{"formula": "MnAlO(PO4)", "sg": "P2_1/c", "case": "at 600 K", "xc": "r²SCAN+U", "median mean free path of heat carriers [nm]": 19, "median vg (heat carriers) [km/s]": 3.1, "median τph (heat carriers) [ps]": 5.3}
{"formula": "CaSc(BO3)2", "sg": "R-3", "xc": "DFT (r2SCAN)", "average phonon frequency ⟨ω⟩ [cm-1]": 468, "Debye temperature ΘD based on the mean phonon frequency ⟨ω⟩ [K]": 897, "widest phononic band gap [cm-1]": 246, "vibrational zero-point energy [meV/atom]": 87.0, "specific isochoric heat capacity cv at T = 298 K [kJ/(kg K)]": 0.838}
{"formula": "MnIr3", "sg": "Pm-3m", "xc": "DFT (r2SCAN)", "direction-averaged coefficient of linear thermal expansion (CLTE) at 300 K [ppm/K]": 8.4, "mean coefficient of linear thermal expansion from 300 to 1000 K [ppm/K]": 8.8, "αL (full QHA, 300 K) [ppm/K]": 8.9, "electronic thermal expansion coefficient αel [ppm/K]": 0.1, "mean Gruneisen coefficient γ(300 K)": 2.43, "thermal pressure slope αV·KT at 300 K [MPa/K]": 7.1}
{"formula": "Zr2Pd2AlBi", "sg": "I-42d", "case": "p-type carriers", "xc": "r²SCAN with spin–orbit coupling", "remark": "The undoped crystal's own electrons and holes change the coefficient by 10 μV/K or more up to 10¹⁹ per cm³ at 600 K and up to 10²⁰ at 900 K, and the second set's often at heavier doping and lower temperature too. Those values, of which some even have their sign reversed, hang on the gap, and on giving electrons and holes the same relaxation time. HSE06 gives these bands a gap of 0.68 eV", "S (300 K, doping 1e+18 cm⁻³) [μV K⁻¹]": 655, "S (300 K, doping 1e+19 cm⁻³) [μV K⁻¹]": 457, "S (300 K, doping 1e+20 cm⁻³) [μV K⁻¹]": 264, "S (300 K, doping 1e+21 cm⁻³) [μV K⁻¹]": 106}
{"formula": "Cd4OS3", "sg": "Pmn2_1", "case": "p-type carriers", "xc": "r²SCAN with spin–orbit coupling", "remark": "The undoped crystal's own electrons and holes change the coefficient by 10 μV/K or more up to 10¹⁸ per cm³ at 900 K, and the second set's often at heavier doping and lower temperature too. Those values hang on the gap, and on giving electrons and holes the same relaxation time. r2SCAN usually makes a gap too narrow. HSE06 gives these bands a gap of 1.77 eV", "S (600 K, doping 1e+18 cm⁻³) [μV K⁻¹]": 689, "S (600 K, doping 1e+19 cm⁻³) [μV K⁻¹]": 491, "S (600 K, doping 1e+20 cm⁻³) [μV K⁻¹]": 301, "S (600 K, doping 1e+21 cm⁻³) [μV K⁻¹]": 137}
{"formula": "Y4Al4O11", "sg": "P1", "xc": "DFT (r2SCAN)", "NLO coefficient d_powder [pm/V]": 4.64, "d_max for E(2ω) ∥ E(ω) [pm/V]": 8.22, "Miller's delta [pm/V]": 0.096}
{"formula": "FeZr2S4", "sg": "Cm", "case": "at 300 K", "xc": "DFT (r2SCAN)", "κL,a [W/m-K]": 8.9, "phonon thermal conductivity along b [W/m-K]": 14, "phonon thermal conductivity parallel to c [W/m-K]": 11}
{"formula": "Cs3TiF7", "sg": "P4/mbm", "xc": "DFT (r2SCAN)", "hole Fröhlich parameter αh": 19.6, "average LO phonon energy [meV]": 27}
{"formula": "Cs3SbSe3", "sg": "P2_13", "xc": "r²SCAN+rVV10", "one-dimensional rms displacement of Cs atoms at 0 K [Å]": 0.054, "one-dimensional rms displacement of Sb atoms at 0 K [Å]": 0.049, "one-dimensional rms displacement of Se atoms at 0 K [Å]": 0.056}
{"formula": "rock-salt sodium bromide", "sg": "Fm-3m", "case": "at 300 K", "xc": "r²SCAN+rVV10", "median mean free path of heat carriers [nm]": 18, "median vg (heat carriers) [km/s]": 1.8, "median τph (heat carriers) [ps]": 11}
{"formula": "Na2GeO3", "sg": "Cmc21", "xc": "DFT (r2SCAN)", "peak center of the strongest Raman line [cm-1]": 803, "area percentage of the strongest Raman peak": 41, "scattering efficiency of the most intense Raman band [×10⁻⁹ per cm per sr]": 58, "total Raman efficiency S_tot [×10⁻⁹ per cm per sr]": 140, "directionally averaged high-frequency permittivity": 2.57}
{"formula": "ordered Ba0.5Sr0.5GaSi", "sg": "P-3m1", "xc": "DFT (r2SCAN)", "λ": 1.55, "proportion of the total e-ph coupling strength λ carried by the three lowest-lying branches [%]": 81, "critical temperature for superconductivity [K]": 7.6, "Tc (anisotropic) [K]": 7.7, "superconducting transition temperature from the McMillan formula [K]": 7.3, "Allen–Dynes Tc [K]": 8.4}
{"formula": "(NH4)2SrFe(CN)6·2H2O", "sg": "C2/c", "case": "conduction-band electrons", "xc": "r²SCAN with spin–orbit coupling", "remark": "The electrons are so heavy that they may hop rather than move in bands, which the calculation assumes", "S (300 K, doping 1e+18 cm⁻³) [μV K⁻¹]": -692, "S (300 K, doping 1e+19 cm⁻³) [μV K⁻¹]": -494, "S (300 K, doping 1e+20 cm⁻³) [μV K⁻¹]": -296, "S (300 K, doping 1e+21 cm⁻³) [μV K⁻¹]": -102}
{"formula": "HgSnSe", "sg": "P3m1", "case": "holes", "xc": "r²SCAN with spin–orbit coupling", "remark": "The undoped crystal's own electrons and holes change the coefficient by 10 μV/K or more up to 10²⁰ per cm³ at 300 K, up to 10²¹ at 600 K and up to 10²¹ at 900 K, and the second set's often at heavier doping and lower temperature too. Those values, of which some even have their sign reversed, hang on the overlap, and on giving electrons and holes the same relaxation time. r2SCAN can close a real gap. HSE06 gives these bands no gap", "S (600 K, doping 1e+18 cm⁻³) [μV K⁻¹]": -25, "S (600 K, doping 1e+19 cm⁻³) [μV K⁻¹]": -24, "S (600 K, doping 1e+20 cm⁻³) [μV K⁻¹]": -16, "S (600 K, doping 1e+21 cm⁻³) [μV K⁻¹]": 39}
{"formula": "YbClF", "sg": "P4/nmm", "case": "at 300 K", "xc": "DFT (r2SCAN)", "v_median of heat carriers along the axis of largest κ [km/s]": 1.6, "median lifetime of the phonons responsible for heat conduction along the easiest heat-flow direction [ps]": 5.4}
{"formula": "LiMnVF6", "sg": "P4_2nm", "case": "at 300 K", "xc": "r²SCAN+U", "κL,a [W/m-K]": 2.5, "phonon thermal conductivity along b [W/m-K]": 2.5, "phonon thermal conductivity parallel to c [W/m-K]": 2.3}
{"formula": "Nd3GaO6", "sg": "Cmc2_1", "case": "at 300 K", "xc": "DFT (r2SCAN)", "median mean free path of heat carriers [nm]": 65, "median vg (heat carriers) [km/s]": 2.7, "median τph (heat carriers) [ps]": 17}
{"formula": "SrAlO(BO3)", "sg": "Pccn", "xc": "DFT (r2SCAN)", "rms displacement u_rms of Sr along [100] at T = 298 K [Å]": 0.089, "root mean square displacement (RMSD) of Sr along the crystallographic b axis at 298 K [Å]": 0.092, "√⟨u_c²⟩ of Sr at 298 K [Å]": 0.111, "rms displacement u_rms of Al along [100] at T = 298 K [Å]": 0.077, "root mean square displacement (RMSD) of Al along the crystallographic b axis at 298 K [Å]": 0.089, "√⟨u_c²⟩ of Al at 298 K [Å]": 0.081}
{"formula": "Ca2Ru2O7", "sg": "Ima2", "xc": "DFT (r2SCAN)", "specific isochoric heat capacity cv at T = 298 K [kJ/(kg K)]": 0.540}
{"formula": "Sr2NbN3", "sg": "C2/c", "case": "at 300 K", "xc": "DFT (r2SCAN)", "κL,a [W/m-K]": 2.5, "phonon thermal conductivity along b [W/m-K]": 2.1, "phonon thermal conductivity parallel to c [W/m-K]": 2.1}
{"formula": "Co3CuN", "sg": "Pm-3m", "xc": "DFT (PBEsol)", "Drude plasma energy ħω_p in the majority-spin channel [eV]": 3.0, "density of states at the Fermi energy in the majority spin channel [per eV per atom]": 0.20, "electron-phonon coupling strength in the majority-spin channel": 0.71, "transport EPC parameter in the majority spin channel": 0.65, "spin-resolved plasma frequency (minority channel) [eV]": 2.0, "density of states at the Fermi energy in the minority spin channel [per eV per atom]": 2.04}
{"formula": "YbCd2Sb2", "sg": "P-3m1", "xc": "r²SCAN with spin–orbit coupling", "remark": "The undoped crystal's own electrons and holes change the coefficient by 10 μV/K or more up to 10²¹ per cm³ at 300 K, up to 10²¹ at 600 K and up to 10²¹ at 900 K, and the second set's often at heavier doping and lower temperature too. Those values, of which some even have their sign reversed, hang on the overlap, and on giving electrons and holes the same relaxation time. r2SCAN can close a real gap", "intrinsic a-axis thermopower at 300 K [μV K⁻¹]": -48, "intrinsic a-axis thermopower at 600 K [μV K⁻¹]": -70, "intrinsic a-axis thermopower at 900 K [μV K⁻¹]": -77, "undoped c-axis Seebeck coefficient at 300 K [μV K⁻¹]": -26, "undoped c-axis Seebeck coefficient at 600 K [μV K⁻¹]": -58, "undoped c-axis Seebeck coefficient at 900 K [μV K⁻¹]": -72}
{"formula": "ScAlWO6", "sg": "P-31c", "xc": "DFT (r2SCAN)", "vibrational contribution to the free energy at 50 K [meV/atom]": 77, "vibrational contribution to the free energy at 100 K [meV/atom]": 76, "vibrational contribution to the free energy at 200 K [meV/atom]": 70, "vibrational contribution to the free energy at 298 K [meV/atom]": 57, "vibrational contribution to the free energy at 600 K [meV/atom]": -17, "vibrational contribution to the free energy at 1000 K [meV/atom]": -168}
{"formula": "Cu2MgSiSe4", "sg": "Pmn2_1", "xc": "DFT (r2SCAN)", "remark": "without LO-TO splitting", "maximum zone-center phonon frequency (no LO-TO splitting) [cm-1]": 415}